| compound | space group | case | theory | near-Fermi-level density of states (DOS, window half-width ≈ 0.4 eV) [states/eV per atom] |
|---|---|---|---|---|
| CuAu-type NbIr | - | Al_Nb, 25% Al | r2SCAN+SOC | 0.654 |
| Mo3Si5C8 | R3m | - | GGA-PBEsol | 0.364 |